DFT results

With PBEsol on HSE06 geometries, we obtain for Sc_In in bixbyite indium oxide (charge +1, spin 1/2, on the In site with 6 O at a mean 2.19 Å, about C1 symmetry, nucleus: In with 6 O at 2.14 to 2.35 Å, 2.35 Å from the atom with the most spin, mean of 2 alike) a CQ(¹¹⁵In) of 165 MHz and a Voronoi atomic spin population ρ of -0.001 electrons.
Calculations on the Zn_Ga-Zn_Ga associate in monoclinic IGZO (InGaZnO₄) (#10) (Ga and Zn ordered in rows, charge +1, spin 3/2, about Cs symmetry, nucleus: In with 6 O at 2.15 to 2.23 Å, 6.59 Å from the atom with the most spin) with r2SCAN on HSE06 geometries yield a CQ(¹¹⁵In) of 173 MHz and a Voronoi atomic spin population ρ of -0.001 electrons.